{"compound": "SiHI2* on Si-terminated TaSi2(10-12) precovered by CH3* at 7.9 nm⁻²", "system": "1.53 nm² cell", "method": "r2SCAN+rVV10//rev-vdW-DF2", "remark": "the same calculation in rev-vdW-DF2 missed its lab check on clean surfaces; the surface itself rearranges; an adsorbed state may be short-lived; the layer has a lower arrangement that the search missed", "change in adsorption energy from the clean surface (positive if weaker) [eV]": 0.33}
{"compound": "bare Co(0001)", "system": "ordered monolayer of the carboxylic acid C12H22O2 (R-COOH → RCOO* + ½ H2, R = undec-10-enyl), 5.44 molecules per nm², 2 per cell", "method": "r2SCAN+rVV10 on rev-vdW-DF2 geometries", "remark": "this kind of calculation missed its lab check; such changes were mostly too negative", "change in work function on coating [eV]": -1.23}